Simulation summary

Task: estimate the r2SCAN-D4//ωB97X-D3(BJ) result for the gas-phase dissociative ionization e⁻ + AlF2Br → AlFBr + F⁺ + 2 e⁻ (remark: not checked against measurements).
Answer: thermodynamic threshold energy at 0 K 23.96 eV

Task: estimate the rev-vdW-DF2 result for the transfer of one iodine atom from AlI3* to the surface, leaving AlI2*, on Al/Ni-terminated NiAl(110) at an initial coverage of 12.8 Al* per nm² (simulation cell of 0.94 nm² in the surface plane) (remark: this method missed its lab check on clean surfaces' barriers; the clean surface's value is doubtful).
Answer: transition-state energy relative to that on the clean surface, both referenced to the gas phase 0.53 eV

Q: What does r2SCAN with a full core hole give for an O atom (neighbours Ga at 1.84 Å (which has 4 O), Ga at 1.88 Å (5 O), In at 2.24 Å (5 O); 3.86 Å from the defect) at an O vacancy (charge +2; the missing O was bonded to 2 In and 1 Ga; nearest metals In at 2.1 Å, In at 2.7 Å, Ga at 3.0 Å, Ga at 3.1 Å and Ga at 3.2 Å) in amorphous indium gallium oxide with an atomic In:Ga ratio of 1:1 (remark: such values missed their lab check; a learned potential made the glass; includes a lasting rearrangement of the glass)?
A: The shift in the O K-edge absorption threshold with respect to the same atom without the defect is 0.08 eV and the shift in the center of gravity of the O K-edge absorption relative to the same atom without the defect is 0.31 eV.

Task: estimate the transition-state theory on rev-vdW-DF2//r2SCAN+rVV10 result for the reaction [C2F3O2]* + HfCp(NMe2)3 → NMe2* + [C2F3O2]Hf(C5H5)(NMe2)2 (HfCp(NMe2)3 = (cyclopentadienyl)tris(dimethylamido)hafnium) at a full inhibitor layer of CF3COOH (bound by CF3COOH + NH2* → C2O2F3* + NH3; 3.4 per nm²) on amorphous Si3N4 surface with 4.3 NH2 nm⁻² and 4.3 NH nm⁻² (10 Pa gas pressure, 1.16 nm² cell) (remark: not checked against measurements; a higher saddle may lie on the way; its edge-sharing tetrahedra may be unusually reactive; one patch of a glass that a learned potential made; the slab has a lower form; with estimated vibrations).
Answer: log10 k_fwd (k_fwd in s⁻¹, adsorbed reactant) at 250 °C -17.9

Task: estimate the transition-state theory on r2SCAN+rVV10 result for isopropanol adsorbed on bare TiN(100) surface (lateral cell area: 1.16 nm²) (remark: not checked against measurements; its electronic state is in doubt).
Answer: Arrhenius desorption activation energy of the intact molecule at 250 °C 0.84 eV, log10 of the prefactor of molecular desorption in s⁻¹ at 250 °C 16.8, 150 °C rate constant for desorption as the intact molecule, as log10(k/s⁻¹) 6.8, 250 °C rate constant for desorption as the intact molecule, as log10(k/s⁻¹) 8.7, 350 °C rate constant for desorption as the intact molecule, as log10(k/s⁻¹) 10.0 and 450 °C rate constant for desorption as the intact molecule, as log10(k/s⁻¹) 10.9

Task: estimate the RPBE ΔSCF on r2SCAN+rVV10 geometries result for a C atom (bonded to H, 2 C and Ru; one of 4 alike) of intact adsorbed tricarbonyl(1,3-cyclohexadiene)ruthenium on adsorbate-free Cu (111) facet (adsorbate coverage of 1.14 per nm²) (remark: not checked against measurements; at best metastable, as a reacted form is lower; a charge-transfer final state, so the main line may lie higher).
Answer: core-level C 1s binding-energy shift (relative to C bonded to H, 2 C and Ru in gaseous Ru(chd)(CO)3, 1.43, 1.51 and 2.22 Å from its heavy neighbours, after adding the adsorbate-free surface's work function) -0.69 eV

Q: What does r2SCAN+rVV10 give for the band of the wag of PH2 bonded to Ge (one mode per cell) at the reacting site after the step PH3(g) → PH2* + H* (at the two atoms of one dimer (bare Ge and bare Ge)) on (2×1) reconstruction of clean Si(001) (lateral cell size 2.4 nm²) (remark: not checked against measurements; this method's intensities are noisy on Si and Ge, and weak ones by twofold or more; the product may have lower forms)?
A: The IR intensity per cell with the field normal to the surface is 2.1 km/mol.

Task: estimate the optB88-vdW//rev-vdW-DF2 result for Hf(NH2)Cl2(ads) → HfCl2(ads) + NH2(ads) on mixed-terminated (Hf/N) HfN(100) (remark: the same calculation in rev-vdW-DF2 missed its lab check).
Answer: ETS − EIS, with the adsorbed reactant as initial state 0.89 eV

Task: estimate the PBEsol result for Au_5 cluster on graphene (most stable configuration found, no reaction with the surface) (remark: the same calculation in r2SCAN+rVV10 missed its lab check; a larger cell may hold a lower, longer shape).
Answer: cluster binding energy per atom vs. separated adatoms on the surface (positive = bound) 1.71 eV, adatom detachment energy (one atom, final state an isolated adatom) 2.11 eV, E/atom above the bulk metal 1.62 eV, binding energy per atom relative to free atoms (positive = bound) 2.12 eV and binding energy relative to separate adsorbed clusters of 3 and 2 atoms (positive if bound) 1.89 eV

Task: estimate the DD-PBE0 on HSE06 geometries result for Sn on Zn's site next to a vacancy of Zn in wurtzite ZnO (P63mc) (charge +1, spin 1/2, about C1 symmetry, nucleus: Zn with 4 O at 1.97 to 1.98 Å, 3.55 Å from the atom with the most spin) (remark: the isotropic part lacks core polarization).
Answer: isotropic hyperfine coupling constant of ⁶⁷Zn -2.00 MHz and ⁶⁷Zn anisotropic hyperfine constant b (A∥ = a + 2b) -0.12 MHz

Q: What does optB88-vdW//r2SCAN+rVV10 give for the reaction C4H10O3P* + H2O → BuPO3H2 + OH* at a full inhibitor layer of butylphosphonic acid (bound by BuPO3H2 + OH* → PC4H10O3* + H2O; 5.6 per nm²) on OH-covered Cu2O(100) (5.6 bridging OH per nm²), a model for native Cu oxide (lateral cell area: 1.43 nm²) (remark: r2SCAN+rVV10 missed its lab check on layers' densities and losses)?
A: The adsorbed-product state energy with respect to the isolated reactants is 0.88 eV, the energy of the separated products relative to the separated reactants is 1.27 eV and the by-product desorption energy is 0.39 eV.

Task: estimate the RPBE result for Ti on a lattice site (Ti_Co) in fcc cobalt metal (remark: this method missed its lab check).
Answer: Ω_rel 3.8 Å^3, biaxial strain coefficient of the formation energy, (111) plane, tensile strain positive -65 meV/% and formation energy change per unit tensile strain under [100] uniaxial stress -12 meV/%

Q: What does r2SCAN give for an In atom (bonded to 5 O; 3.94 Å from the defect) at an O vacancy (charge 0; the missing O was bonded to 1 In and 2 Ga; nearest metals In at 1.6 Å, Ga at 1.7 Å, Ga at 2.1 Å, Ga at 3.5 Å and Ga at 3.7 Å) in In-Ga-Zn oxide (amorphous, 1:2:1 metal atomic ratio) (remark: such values missed their lab check, which had only other elements; a learned potential made the glass; the sign means little, as η is near 1)?
A: The ¹¹⁵In quadrupole coupling C_Q (eQV_zz/h) is -278 MHz and the η (EFG) is 0.99.

Q: What does transition-state theory on r2SCAN+rVV10 give for the reaction Ge2H6(g) → GeH3* + GeH3* (dissociative adsorption; GeH3 goes to the Sn atom and GeH3 to the Ge atom) at the two atoms of one dimer (bare Ge and bare Sn) on Ge(001)-(2×1) with all other surface sites capped by H (2.56 nm² slab cell) (remark: this method missed its lab check on barriers; a lower path may exist)?
A: The lg(r/s⁻¹) per free surface site, gas → TS, 1 Torr, 300 °C is -3.5, the lg(r/s⁻¹) per free surface site, gas → TS, 1 Torr, 400 °C is -2.7, the lg(r/s⁻¹) per free surface site, gas → TS, 1 Torr, 500 °C is -2.1, the log10 of the rate coefficient in s⁻¹ for crossing the barrier out of the adsorbed state at 300 °C is 3.1, the log10 of the rate coefficient in s⁻¹ for crossing the barrier out of the adsorbed state at 400 °C is 4.5 and the log10 of the rate coefficient in s⁻¹ for crossing the barrier out of the adsorbed state at 500 °C is 5.6.

Task: estimate the ωB97M-V//ωB97X-D3(BJ) result for the gas-phase dissociation SbH(NHMe)2⁺ → Sb(NHMe)2 + H⁺ (remark: not checked against measurements).
Answer: D(0 K) 8.47 eV

Task: estimate the r2SCAN+rVV10 result for interstitial B at the coincidence interface of Al3Sc(111) with two sheets of graphene (most stable site, one solute atom per 0.87 nm², matched at 3:16 surface cells, rotated by 30°, graphene strained by 1.8% and 1.8%) (remark: an idealized interface, with no sites tried inside the graphene).
Answer: solute-to-nearest-Al distance for the B solute 2.07 Å, solute-to-nearest-Sc distance for the B solute 2.64 Å, Bader charge of solute B -2.48 e and site volume of the B solute from Voronoi tessellation 16.1 Å^3

Q: What does r2SCAN ΔSCF give for an In atom (with a share of the trapped electrons; neighbours O at 2.04 and 2.19 Å; nearest metal In at 2.86 Å; 1.75 Å from the defect) at an O vacancy (charge 0; the missing O was bonded to 2 In and 2 Zn; nearest metals In at 1.8 Å, In at 2.2 Å, Zn at 2.5 Å and Zn at 2.6 Å) in low-density amorphous InGaZnO4 (5.24 g/cm³) (remark: not checked against measurements; a learned potential made the glass)?
A: The In 3d XPS binding energy shift vs. the mean over In atoms in the defect-free film is 0.69 eV.

Task: estimate the r2SCAN+rVV10 result for the reaction Si-H + NH3 → Si-NH2 + H2 of one molecule with one Si-H bond in non-crystalline SiC hydrogenated to 42 at.% H (cell formula Si40C44H60) (at one 1.48 Å bond picked as typical, with the attacked Si bonded to 1 H, 1 C and 2 Si, and the leaving H to 1 Si) (remark: the glass is a bond-switching model; a higher saddle may lie on the way).
Answer: change in zero-point energy from the isolated gas molecule and empty glass to the transition state 0.01 eV

Q: What does ωB97M-V//PBE0-D3(BJ) give for the gas-phase reaction Si(allyl)F3 → SiF3 + allyl (remark: not checked against measurements)?
A: The BDE at 298 K is 357.6 kJ/mol, the reaction Gibbs energy, ΔrG, at T = 298 K and p = 1 bar is 309 kJ/mol, the reaction Gibbs energy, ΔrG, at T = 500 K and p = 1 bar is 273 kJ/mol and the reaction Gibbs energy, ΔrG, at T = 700 K and p = 1 bar is 238 kJ/mol.

Q: What does HSE06 on r2SCAN geometries give for a Ga atom (bonded to 4 O at 1.83 to 1.87 Å) in amorphous In-Ga-Zn oxide (In:Ga:Zn = 1:3:2) (defect-free, quenched sample 7) (remark: such values missed their lab check; a learned potential made the glass)?
A: The C_Q(⁷¹Ga) is -9.2 MHz.

Q: What does LAK give for C15 Al2Ca (Fd-3m, No. 227) (DFT-r2SCAN optimised crystal structure)?
A: The ballistic conductance per unit area across the (001) plane is 0.649 ×10¹⁵ S/m², the ballistic conductance per unit area across the (110) plane is 0.642 ×10¹⁵ S/m² and the ballistic conductance per unit area across the (111) plane is 0.598 ×10¹⁵ S/m².

Task: estimate the HSE06 (partly with r2SCAN force constants) + T-matrix and Boltzmann transport result for interstitial F in zinc-blende GeSi (F-43m) (ordered model, charge -1, no free-carrier scattering, 1e20 defects/cm³) (remark: the same calculation in r2SCAN missed its lab check on dopants that give free carriers; the real, disordered material conducts heat much less well).
Answer: mean phonon-defect scattering rate τ⁻¹ at 0.5 THz from the force-constant perturbation VK alone 0.0033 ns⁻¹, mean phonon-defect scattering rate τ⁻¹ at 1 THz from the force-constant perturbation VK alone 0.057 ns⁻¹, mean phonon-defect scattering rate τ⁻¹ at 1.5 THz from the force-constant perturbation VK alone 0.34 ns⁻¹, mean phonon-defect scattering rate τ⁻¹ at 2 THz from the force-constant perturbation VK alone 1.6 ns⁻¹, mean phonon-defect scattering rate τ⁻¹ at 3 THz from the force-constant perturbation VK alone 26 ns⁻¹ and mean phonon-defect scattering rate τ⁻¹ at 4 THz from the force-constant perturbation VK alone 18 ns⁻¹

Task: estimate the r2SCAN-D4/SMD//B3LYP-D4 result for the wet-etch step in which liquid water breaks the Si-C bond of Si(CH2SiH3)(OH)2-CH2SiH3 (cluster model for SiC or SiCO) (in neat water with 3 additional explicit waters, direct route without adduct formation) (remark: this method missed its lab check; the change with temperature is unreliable).
Answer: lg(k/s⁻¹) per bond from Eyring theory in pure H2O at 80 °C -14.2 and lg(k/s⁻¹) per bond from Eyring theory in pure H2O at 160 °C -10.9

Task: estimate the transition-state theory on ωB97M-V//r2SCAN+rVV10 result for the reaction [C5H13O2Si]* + Ru(tmm)(CO)3 → [C5H13O2Si]Ru(tmm)(CO)2* + CO (Ru(tmm)(CO)3 = tricarbonyl(trimethylenemethane)ruthenium) at a full inhibitor layer of trimethoxy(propyl)silane (bound by Si(nPr)(OMe)3 + H* → SiC5H13O2* + CH4O; 2.3 per nm²) on monoclinic ZrO2(-111), hydroxylated (4.5 bridging OH per nm²) (10 Pa gas pressure, 1.33 nm² cell) (remark: not checked against measurements; from a constrained structure, not a true saddle; the final products' energy is unknown; with estimated vibrations).
Answer: log10 of the net rate per site in s⁻¹ at 150 °C, ignoring competing reactions -46.1, log10 of the net rate per site in s⁻¹ at 250 °C, ignoring competing reactions -37.3 and log10 of the net rate per site in s⁻¹ at 350 °C, ignoring competing reactions -31.4

Q: What does HSE06 give for the H-vacancy pair (H_i–V_Ga) in alpha-gallium mononitride (M_tot = 1 μ_B at q = +1, M_tot = 2 μ_B at q = 0) (remark: the spin is unsure; may be a broken-symmetry spin state; such energies were too low in their lab check)?
A: The vertical emission energy for radiative electron capture at charge state +1 is 2.08 eV, the vertical electron photoionization energy of the defect in charge state 0 is 3.15 eV, the Eem for hole capture at q = 0 (vertical, if radiative) is 0.06 eV and the vertical excitation energy from the VBM to the defect level, initial charge state +1 is 1.13 eV.

Task: estimate the RPBE//rev-vdW-DF2 result for SiH2SiH2 adsorbed on Si-terminated ZrSi2(021) (axes c < a < b) (remark: the same calculation in rev-vdW-DF2 missed its lab check).
Answer: reaction energy of formation from gaseous SiH4 and gaseous H2 -1.15 eV

Q: What does transition-state theory on r2SCAN+rVV10 give for the reaction O-H* + WF6 → O-WF5* + HF at a full inhibitor layer of aniline (bound by aniline + OH* → C6H6N* + H2O; 4.5 per nm²), less one molecule per cell, on amorphous Al2O3 with 7.2 OH/nm² (10 Pa gas pressure, 1.11 nm² cell) (remark: not checked against measurements; from a constrained structure, not a true saddle; one patch of a glass that a learned potential made; the slab has a lower form; the true top may be higher; with estimated vibrations)?
A: The log10 of the pre-exponential factor for the reaction from the adsorbed state in s⁻¹ at 400 °C is 13.3 and the log10 k_fwd (k_fwd in s⁻¹, adsorbed reactant) at 400 °C is 0.6.

Task: estimate the r2SCAN result for an As dangling bond (back-bonds to one As, one Ga and one In) near Al2O3 on In0.5Ga0.5As(001) with an As-terminated surface (1.3 Å into the In0.5Ga0.5As from interface 1, the upper As-terminated (001) face of In0.5Ga0.5As against Al2O3, total charge 0, reaction: As-H → bare As + H in a nearby bond) (remark: one path at one site in one model; the bonds that change differ from those named; a higher saddle may be missing; not checked against measurements).
Answer: activation energy of the forward reaction 1.09 eV and reverse activation energy 0.67 eV

Q: What does PBE0-D3(BJ)//ωB97X-D3(BJ) give for the dissociative attachment process e + SiH3I → I + SiH3⁻ in the gas phase (remark: not checked against measurements)?
A: The thermodynamic threshold energy at 0 K is 1.79 eV.

Task: estimate the rev-vdW-DF2 result for the reaction CH2N(CH2)CHCH* → CH2NCH2* + C2H2* on Ni-terminated δ-Ni2Si(100) (axes b < a < c).
Answer: transition-state C–N bond length for the bond being broken 2.31 Å, rigid-slab imaginary frequency at the first-order saddle point, given as a positive number 179 cm⁻¹, net charge on the adsorbate at the saddle point (Bader partitioning) -0.58 e and ΔZPE‡ (forward) -0.16 eV

Q: What does r2SCAN+rVV10 give for a C atom (in C2H4O; bonded to 3 H and C) of reacted MeCHO (inserted into a surface Si-O bond) on dried non-crystalline SiO2 with strained, surface-exposed Si and free OH at an areal density of 1.4 nm⁻² (adsorbate coverage of 0.69 per nm²) (remark: one small patch, and a learned potential made the glass; the surface is metastable, as it has a lower form; other products may be lower)?
A: The length of the C–H bond is 1.09 Å, the C–C bond length is 1.50 Å and the height along the surface normal, measured from the adsorbate-free slab's topmost heavy atom is 0.6 Å.

Task: estimate the DD-PBE0 on HSE06 geometries result for the N-H pair (N_i–H_i) in monoclinic hafnium(IV) oxide (P21/c, No. 14) (charge -1, spin 1/2, about C1 symmetry, nucleus: N with 1 H at 1.01 Å and 3 Hf at 2.21 to 2.32 Å, part of the defect and with the most spin) (remark: this charge is never the stable one; the sign means little, as η is near 1).
Answer: ¹⁴N quadrupole coupling constant e²qQ/h -2.90 MHz